With anisotropic Eliashberg theory in r2SCAN, we obtain for La6YTh intermetallic (Fm-3m) a superconducting temperature by anisotropic Eliashberg theory in r2SCAN of 12.6 K.